When Sc_Al-Hf_Al in AlN (charge -1, spin 1, about Cs symmetry, nucleus: Al with 4 N at 1.88 to 1.90 Å, 5.39 Å from the atom with the most spin, mean of 2 alike) is calculated with HSE06, the e²qQ/h of ²⁷Al is 1.91 MHz, the asymmetry parameter of the electric-field-gradient (EFG) tensor is 0.19, the integrated spin magnetization in the atom's Voronoi volume is 0.003 electrons, the s-orbital spin population in the atom's PAW sphere is 0.001 electrons and the integrated p spin density inside the atomic PAW sphere is 0.001 electrons.